Within rev-vdW-DF2, solid In(C11H24N3)3 (C11H24N3 has SMILES CCN(CC)C(=NC(C)C)[N-]C(C)C) (molecular crystal, space group C2/c, 2 formula units per primitive cell) is found to have a mean In–N bond distance of 2.292 angstrom, an intermolecular d_min(H···H) of 2.06 angstrom, a smallest intermolecular C–H separation of 2.84 angstrom and an intermolecular d_min(C···C) of 3.63 angstrom.
solid In2(C7H8NO)2(Me)4 (C7H8NO has SMILES CC([O-])c1ccccn1) (molecular crystal, sp. gr. P2/c, Z(primitive) = 2, assumed isotypic with the Ga analogue) was studied in rev-vdW-DF2, where its mean In–N bond distance equals 2.451 angstrom, its mean In–O bond distance equals 2.234 angstrom, its mean In–C bond distance equals 2.184 angstrom, its intermolecular d_min(H···H) equals 2.24 angstrom, its intermolecular d_min(C···C) equals 3.38 angstrom and its smallest intermolecular C–H separation equals 2.88 angstrom.